chlorinated monoclinic HfO₂(1̄11) slab with a terminal Cl density of 2.3 nm⁻² and a bridging Cl density of 6.9 nm⁻², Mo(CO)6 adsorbed, supercell area 1.31 nm², p_gas = 10 Pa / transition-state theory on HSE06-D3(BJ)//r²SCAN+rVV10 (remark: not checked against measurements; includes the strain of a crowded layer) / log10 of the equilibrium fractional coverage by the intact molecule at 250 °C, ignoring reactions -7.7
bare TiN(100), reaction Ru(chd)(CO)3 → Ru(chd)(CO)2* + CO* (Ru(chd)(CO)3 = tricarbonyl(1,3-cyclohexadiene)ruthenium) at a full inhibitor layer of 3-hexyne (bound by hexyne → C6H9* + ½ H2; 2.8 per nm²), less one molecule per cell,, 1.78 nm² cell, gas at 10 Pa / transition-state theory on rev-vdW-DF2//r²SCAN+rVV10 (remark: not checked against measurements; from a constrained structure, not a true saddle; with estimated vibrations) / activation energy of the reaction from the adsorbed state, from the local Arrhenius slope at 250 °C 1.06 eV / log10 of the first-order rate constant for reaction of the adsorbed species, in s⁻¹, at 250 °C 2.9 / log10 of the rate constant of the reverse reaction in s⁻¹ at 250 °C 11.2 / log10 of the site-normalised forward rate (s⁻¹) at 250 °C, reverse step neglected -5.7
bare copper(100), MoCl5 adsorbed on a full inhibitor layer of aniline (bound by aniline → C6H6N* + ½ H2; 3.9 per nm²), simulation cell cross-section 1.01 nm² / transition-state theory on r²SCAN+rVV10 (remark: not checked against measurements; it binds more strongly between the inhibitors; rates may be too high at low temperature; the adsorbed precursor is ionized, so this holds only at about one per cell; with estimated vibrations) / Arrhenius activation energy of molecular desorption at 400 °C 1.13 eV / log10 of the frequency factor for molecular desorption in s⁻¹ at 400 °C 16.8 / decadic logarithm of the molecular desorption rate constant in s⁻¹ at 250 °C 5.9 / decadic logarithm of the molecular desorption rate constant in s⁻¹ at 400 °C 8.4 / decadic logarithm of the molecular desorption rate constant in s⁻¹ at 550 °C 9.9
bare tungsten(110), reaction MoO2(acac)2 → MoO(acac)2* + O* (MoO2(acac)2 = bis(acetylacetonato)dioxomolybdenum) at a full inhibitor layer of (dimethylamino)trimethylsilane (bound by SiMe3(NMe2) → SiC5H14N* + ½ H2; 2.0 per nm²), supercell area 1.48 nm², p_gas = 10 Pa / transition-state theory on rev-vdW-DF2//r²SCAN+rVV10 (remark: not checked against measurements; the inhibitors move aside, over an unknown barrier; with estimated vibrations) / log10 of the net rate per site in s⁻¹ at 150 °C, for this reaction in the absence of competing ones 2.7 / log10 of the net rate per site in s⁻¹ at 250 °C, for this reaction in the absence of competing ones 4.0 / log10 of the net rate per site in s⁻¹ at 350 °C, for this reaction in the absence of competing ones 3.2